First-principles data

compound & symmetry & functional & theoretical E$_{gap}$ [eV] & expt. \\
\hline
BeZn$_{3}$O$_{4}$ & I-42m & hybrid DFT (HSE06) & 3.39 & - \\
cadmium silicon phosphide & I-42d & r2SCAN+rVV10 & 1.54 & band gap 2.2 eV \\
ScVO3 & Ibca & DFT (r2SCAN) & 0.42 & - \\
perovskite yttrium scandate & - & DD-r2SCANH with spin-orbit coupling & 7.29 & YScO3 (phase not stated): band gap 5.8 eV (film, co-sputtered on Ge) \\
In$_{2}$Te$_{2}$S & Imm2 & DD-r2SCANH with spin-orbit coupling & 1.90 & - \\
AgGaTe2 & I-42d & an optimally tuned hybrid with spin-orbit coupling & 1.16 & band gap 1.32 eV (chalcopyrite, 300 K) \\
Cs2HgAsI6 & Fm-3m & r2SCAN+rVV10 & 0.00 & - \\
Mg2GaSbO6 & R3 & DD-r2SCANH with spin-orbit coupling & 5.84 & - \\